With DFT-r2SCAN, we obtain for NbP2S8 in No. 118 (remark: signs depend on the cell's orientation) an ions' part of the Pockels coefficient (r51) of -1.27 pm/V and an ions' part of the Pockels coefficient (r13) of -0.77 pm/V. With DFT-r2SCAN, we obtain for Hf7ZrO16 in No. 119 (remark: signs depend on the cell's orientation) an ions' part of the Pockels coefficient (r51) of 0.16 pm/V and an ions' part of the Pockels coefficient (r13) of 0.13 pm/V. Calculations on Ba2GeS5 in Cm with r2SCAN and r2SCAN+rVV10 (remark: signs depend on the cell's orientation) yield an ions' part of the Pockels coefficient (r33) of 3.99 pm/V, an ions' part of the Pockels coefficient (r62) of 1.87 pm/V, an ions' part of the Pockels coefficient (r21) of 1.03 pm/V, an ions' part of the Pockels coefficient (r11) of 2.18 pm/V, an ions' part of the Pockels coefficient (r13) of -1.36 pm/V and an ions' part of the Pockels coefficient (r23) of -0.59 pm/V. With r2SCAN and r2SCAN+rVV10, we obtain for Se2F in No. 1 (remark: signs depend on the cell's orientation) an ions' part of the Pockels coefficient (r13) of -17.0 pm/V, an ions' part of the Pockels coefficient (r11) of 13.6 pm/V, an ions' part of the Pockels coefficient (r53) of 10.3 pm/V, an ions' part of the Pockels coefficient (r31) of 8.78 pm/V, an ions' part of the Pockels coefficient (r51) of -6.69 pm/V and an ions' part of the Pockels coefficient (r12) of -4.53 pm/V. With DFT-r2SCAN, we obtain for Zn2Si2SbAs3 in No. 5 (remark: signs depend on the cell's orientation) an ions' part of the Pockels coefficient (r32) of -0.30 pm/V, an ions' part of the Pockels coefficient (r43) of -0.37 pm/V, an ions' part of the Pockels coefficient (r41) of -0.16 pm/V, an ions' part of the Pockels coefficient (r52) of -0.32 pm/V, an ions' part of the Pockels coefficient (r63) of -0.31 pm/V and an ions' part of the Pockels coefficient (r61) of 0.57 pm/V. With DFT-r2SCAN, we obtain for Y(HCO2)3 in No. 160 (remark: signs depend on the cell's orientation) an ions' part of the Pockels coefficient (r22) of -1.48 pm/V, an ions' part of the Pockels coefficient (r51) of -1.47 pm/V, an ions' part of the Pockels coefficient (r33) of 0.87 pm/V and an ions' part of the Pockels coefficient (r13) of -0.79 pm/V. With DFT-r2SCAN, we obtain for Nb2O2(Se2O5)(SeO3)2 in No. 7 (remark: signs depend on the cell's orientation) an ions' part of the Pockels coefficient (r21) of 1.72 pm/V, an ions' part of the Pockels coefficient (r42) of 1.29 pm/V, an ions' part of the Pockels coefficient (r33) of 0.87 pm/V, an ions' part of the Pockels coefficient (r23) of 0.55 pm/V, an ions' part of the Pockels coefficient (r62) of -0.60 pm/V and an ions' part of the Pockels coefficient (r53) of -0.28 pm/V. With DFT-r2SCAN, we obtain for kalsilite (KAlSiO4) in P63 (remark: signs depend on the cell's orientation) an ions' part of the Pockels coefficient (r33) of -0.63 pm/V, an ions' part of the Pockels coefficient (r41) of 0.22 pm/V, an ions' part of the Pockels coefficient (r13) of -0.12 pm/V and an ions' part of the Pockels coefficient (r51) of -0.17 pm/V.